Compound & Space group & System & Functional & ΔE_sub [eV] \\
\hline
tetragonal YNiAl5 & P4/mmm & Hf incorporated on the Y sublattice (Hf_Y), site fraction 1/4 & PET-OMAD-S (machine-learned potential) & 0.32 \\
alpha-germanium selenide & Pnma & Si incorporated on the Ge sublattice (Si_Ge), site fraction 1/16 & rVV10 & 0.56 \\